Simulation summary

- YCo3Ni2 in P6/mmm, (10-10) surface: r²SCAN adsorption energy of intact CH4 (r²SCAN) -0.14 eV